Crystal  Symmetry  System  Theory  Remark  Result
h-boron nitride  -  (N_{B}–Hᵢ) defect complex, at the measured lattice, charge -2, spin 1/2, about C1 symmetry, nucleus: N with 3 B at 1.42 to 1.53 Å, 2.49 Å from the atom with the most spin  DFT-HSE06  -  ¹⁴N isotropic hyperfine coupling constant 7.04 MHz; axial part b of the ¹⁴N hyperfine interaction (A∥ = a_iso + 2b) 1.10 MHz; ¹⁴N nuclear quadrupole coupling constant -0.56 MHz; electric field gradient asymmetry parameter 0.20; Voronoi spin population of the atom 0.017 electrons; atomic s spin population ρ_s (PAW sphere) 0.002 electrons
wurtzite GaN  P63mc  Li on Ga's site next to interstitial H, charge 0, spin 1/2, about Cs symmetry, nucleus: N with 4 Ga at 1.94 to 1.96 Å, 3.0 Å from the atom with the most spin, mean of 2 alike  DFT-HSE06  -  ¹⁴N isotropic hyperfine coupling constant 3.74 MHz; axial part b of the ¹⁴N hyperfine interaction (A∥ = a_iso + 2b) 2.82 MHz; ¹⁴N nuclear quadrupole coupling constant 0.28 MHz; electric field gradient asymmetry parameter 0.31; Voronoi spin population of the atom 0.050 electrons; atomic s spin population ρ_s (PAW sphere) 0.002 electrons
wurtzite aluminum nitride  -  (Li_{Al}–Si_{Al}) defect complex, charge 0, spin 1/2, about C1 symmetry, nucleus: N with 4 Al at 1.89 to 1.90 Å, 2.88 Å from the atom with the most spin  DFT-HSE06  -  ¹⁴N isotropic hyperfine coupling constant 3.72 MHz; axial part b of the ¹⁴N hyperfine interaction (A∥ = a_iso + 2b) 2.47 MHz; ¹⁴N nuclear quadrupole coupling constant 0.27 MHz; electric field gradient asymmetry parameter 0.60; Voronoi spin population of the atom 0.042 electrons; atomic s spin population ρ_s (PAW sphere) 0.002 electrons
sinoite (disilicon dinitride oxide)  -  (N_{O}–O_{N}) defect complex, charge +1, spin 1/2, about C1 symmetry, nucleus: N with 3 Si at 1.69 to 1.74 Å, 2.78 Å from the atom with the most spin  DFT-HSE06  -  ¹⁴N isotropic hyperfine coupling constant 1.23 MHz; axial part b of the ¹⁴N hyperfine interaction (A∥ = a_iso + 2b) 1.89 MHz; ¹⁴N nuclear quadrupole coupling constant -2.07 MHz; electric field gradient asymmetry parameter 0.17; Voronoi spin population of the atom 0.029 electrons; atomic s spin population ρ_s (PAW sphere) 0.001 electrons
bixbyite In2O3  Ia-3  N on O's site next to Zn on In's site, charge +2, spin 1, on the In site with 6 O at a mean 2.19 Å, about C1 symmetry, nucleus: N with 1 O at 1.26 Å and 1 Zn at 2.21 Å, part of the defect and with the most spin  PBEsol on HSE06 geometries  -  ¹⁴N isotropic hyperfine coupling constant 12.4 MHz; axial part b of the ¹⁴N hyperfine interaction (A∥ = a_iso + 2b) -15.1 MHz; ¹⁴N nuclear quadrupole coupling constant 1.95 MHz; Voronoi spin population of the atom 1.115 electrons
beta-silicon nitride  -  (Mg_{Si}–P_{Si}) defect complex, charge 0, spin 1/2, about C1 symmetry, nucleus: N with 3 Si at 1.74 to 1.77 Å, 2.81 Å from the atom with the most spin  r2SCAN on HSE06 geometries  in a test radical the isotropic part was over 25% off the all-electron value  ¹⁴N isotropic hyperfine coupling constant 9.61 MHz; axial part b of the ¹⁴N hyperfine interaction (A∥ = a_iso + 2b) 6.60 MHz
beta-gallium(III) oxide  -  (Ge_{Ga}–N_{O}) defect complex, charge +1, spin 1/2, on the Ga site with 4 O at a mean 1.84 Å and the O site with 3 Ga at a mean 1.87 Å, about C1 symmetry, nucleus: N with 1 Ge at 1.83 Å and 2 Ga at 1.91 to 2.01 Å, part of the defect and with the most spin  r2SCAN on HSE06 geometries  in a test radical the isotropic part was over 25% off the all-electron value  ¹⁴N isotropic hyperfine coupling constant 60.9 MHz; axial part b of the ¹⁴N hyperfine interaction (A∥ = a_iso + 2b) 40.6 MHz